First-principles data

tetragonal SbH4I (P4/nmm) by vdW-DF3-opt1 -> volume 16.7 Å³/atom
Bi3Te4, freestanding sheet by HSE06 (remark: doubtful) -> density of states within about 0.4 eV of the Fermi level 0.376 states/eV per atom
NiSi2P3 (Imm2), (100) surface, 7.0 Å film by LDA -> work function 5.49 eV
tetragonal ZnPd4Ba2As3 (P-4m2), neutral Zn_As (4-fold site), calculated in a cell of 30 atoms by OFR2 -> density of states within about 0.4 eV of the Fermi level 0.535 states/eV per atom
rhombohedral HgSnSe2 (R3m), neutral V_Se (next to 3 Hg), calculated in a cell of 28 atoms by RS-DDH -> theoretical widest gap near the Fermi level 0.463 eV, theoretical gap between filled and empty levels 0.463 eV
tetragonal MnRbCl3 (P4/mbm) by BLYP (remark: not the ground state) -> volume 27.2 Å³/atom
monoclinic Ga4Ge4Te3S (Pm) by rev-vdW-DF2 -> energy of mixing from GaGeTe and GaGeS in the R-3m structure 7.785 meV/atom
SnGe3C2 (P3m1), (11-20) surface, 5.4 Å film by PET-MAD-S 1.6 (machine-learned potential) -> surface energy 0.97 J/m2
BaLaAgS3 (P21/m), neutral S-on-Ag antisite, 24-atom cell, from the pure elements by r²SCAN -> defect formation energy 1.29 eV
monoclinic Pd2WNbSi2 (P2_1/m), Cd_Pd (site 1 of 2), 1/8 substitution by r²SCAN -> lattice constant a 6.430 Å, lattice constant b 3.705 Å, lattice constant c 7.547 Å, mean distance from the doped site to its 4 nearest neighbours 2.594 Å, change in volume per atom 1.677 %
tetragonal AuPd8 (100) (I4/mmm), 4.1 Å thick layer by HSEsol -> work function 4.63 eV
orthorhombic Ru4Cs2AsP3 (Amm2) by SevenNet-0 (machine-learned potential) -> bulk modulus 46 GPa
δ-SnAu, Si_Sn, x_Si = 12.5% by HSEsol -> density of states within about 0.4 eV of the Fermi level 0.302 states/eV per atom
monoclinic HgAg2SiSe3Te (010) (Cm), 16.7 Å thick layer by LDA (remark: doubtful: it includes the strain energy of another functional's geometry) -> surface energy 0.41 J/m2
monoclinic TlCl2Br (Cm) by LDA -> mean electron mass 0.46 m_e
tetragonal AlInCu2Te4 (I-4) by PBEsol+D3(BJ) -> mean electron mass 0.07 m_e